First-principles data

At the r²SCAN level, Mg2ZnO3 (Immm) (temperature: 300) shows a four-phonon scattering fraction for heat-carrying modes at 300 K from the Boltzmann transport equation with r2SCAN of 10.1 % and a phonon mean-free-path at a normalised accumulated thermal conductivity of 0.5 at 300 K (Peierls–Boltzmann equation, r²SCAN) of 200.5 nm.

At the r2SCAN+rVV10 level, Y3AuO (Pnma) (temperature: 300) shows a four-phonon scattering fraction for heat-carrying modes at 300 K from the Boltzmann transport equation with r2SCAN of 5.2 % and a phonon mean-free-path at a normalised accumulated thermal conductivity of 0.5 at 300 K (Peierls–Boltzmann equation, r²SCAN) of 39.2 nm.

At the r²SCAN level, NiVO4 (C2/c) (temperature: 300) shows a four-phonon scattering fraction for heat-carrying modes at 300 K from the Boltzmann transport equation with r2SCAN of 3.3 % and a phonon mean-free-path at a normalised accumulated thermal conductivity of 0.5 at 300 K (Peierls–Boltzmann equation, r²SCAN) of 37.6 nm.

According to r²SCAN, Mg2MnF6 (P4_2/mnm) (temperature: 300) has a four-phonon scattering fraction for heat-carrying modes at 300 K from the Boltzmann transport equation with r2SCAN of 8.8 % and a phonon mean-free-path at a normalised accumulated thermal conductivity of 0.5 at 300 K (Peierls–Boltzmann equation, r²SCAN) of 17.0 nm.

At the r2SCAN+D4 level, Bi2SbTe3 (P-3m1) shows a four-phonon scattering fraction for heat-carrying modes at 300 K from the Boltzmann transport equation with r2SCAN of 12.9 % and a phonon mean-free-path at a normalised accumulated thermal conductivity of 0.5 at 300 K (Peierls–Boltzmann equation, r²SCAN) of 15.0 nm.

According to r2SCAN+rVV10, Y2SiTe (R-3m) (temperature: 300, grain: 1) has a four-phonon scattering fraction for heat-carrying modes at 300 K from the Boltzmann transport equation with r2SCAN of 12.9 % and a phonon mean-free-path at a normalised accumulated thermal conductivity of 0.5 at 300 K (Peierls–Boltzmann equation, r²SCAN) of 45.7 nm.

At the r2SCAN+rVV10 level, Na10CaSn12 (I-43m) shows a four-phonon scattering fraction for heat-carrying modes at 300 K from the Boltzmann transport equation with r2SCAN of 13.4 %.

At the r2SCAN+rVV10 level, BiSb3Te3 (R3m) (temperature: 300) shows a four-phonon scattering fraction for heat-carrying modes at 300 K from the Boltzmann transport equation with r2SCAN of 12.8 % and a phonon mean-free-path at a normalised accumulated thermal conductivity of 0.5 at 300 K (Peierls–Boltzmann equation, r²SCAN) of 11.5 nm.

According to r²SCAN, LaGe (Cmcm) (temperature: 300) has a four-phonon scattering fraction for heat-carrying modes at 300 K from the Boltzmann transport equation with r2SCAN of 8.7 % and a phonon mean-free-path at a normalised accumulated thermal conductivity of 0.5 at 300 K (Peierls–Boltzmann equation, r²SCAN) of 31.0 nm.

At the r²SCAN level, Ba3CoO5 (P4/ncc) (temperature: 300, grain: 50) shows a four-phonon scattering fraction for heat-carrying modes at 300 K from the Boltzmann transport equation with r2SCAN of 18.8 %, a phonon mean-free-path at a normalised accumulated thermal conductivity of 0.5 at 300 K (Peierls–Boltzmann equation, r²SCAN) of 8.7 nm and a fraction of bulk lattice thermal conductivity retained at a grain size of 50 nm at 300 K (r2SCAN) of 86 %.

At the r2SCAN+rVV10 level, Hg2ZnSe3 (Imm2) (temperature: 300) shows a four-phonon scattering fraction for heat-carrying modes at 300 K from the Boltzmann transport equation with r2SCAN of 45.6 % and a phonon mean-free-path at a normalised accumulated thermal conductivity of 0.5 at 300 K (Peierls–Boltzmann equation, r²SCAN) of 6.6 nm.

At the r2SCAN+rVV10 level, Ag2HgGeTe4 (I-42m) (temperature: 300) shows a four-phonon scattering fraction for heat-carrying modes at 300 K from the Boltzmann transport equation with r2SCAN of 33.6 % and a phonon mean-free-path at a normalised accumulated thermal conductivity of 0.5 at 300 K (Peierls–Boltzmann equation, r²SCAN) of 15.2 nm.